Calculated properties

Task: estimate the HSEsol result for K3AgCrSeO8 (P3m1) (remark: doubtful: it includes the strain energy of another functional's geometry).
Answer: mixing energy relative to K3AgCr2O8 and K3AgSe2O8 in the P-3m1 structure -0.019 meV/atom